Calculated properties

HSE06-D3(BJ)//r2SCAN+rVV10 with a ωB97M-V cluster correction gives the etch step (*O)SiF3 + HBr(g) → *OH + SiBrF3(g) (HBr breaking the last Si-O back bond; once the site has reacted with 2 HF) on α-cristobalite SiO$_2$(101) surface with 4.9 single silanols/nm² (1.63 nm² slab model) (remark: r2SCAN+rVV10 missed its lab check on barriers; a higher saddle may lie on the way; the saddle covers only a later part of the step; the saddle covers only part of the step) an energy barrier for the back reaction from the adsorbed product complex of 0.93 eV.
rev-vdW-DF2//r2SCAN+rVV10 gives the reaction I* + H* → HI(g) (recombinative desorption) at two bonded surface atoms (Si-I and Si-H) on H-terminated Si(110) except at the reaction site (lateral cell area of 1.25 nm²) (remark: r2SCAN+rVV10 missed its lab check on barriers; other bonds change too) a reverse barrier height with respect to the products in their adsorbed state of 0.21 eV and a max(E$_j$ − E$_i$) over all states i and later states j of the reaction path, including the desorbed state of 3.10 eV.